Computed values

We ran r2SCAN's harmonic phonons, and in part a learned potential's expansion of a structure that it relaxed and DFT didn't on AgAlTe2 in I-42d and found that its zero-point renormalization of the band gap (r2SCAN phonons) is -58 meV, its band-gap shift ΔEg at 300 K from the static-lattice value, using r2SCAN phonons is -119 meV and its band gap temperature coefficient near 300 K (r2SCAN phonons) is -0.308 meV/K.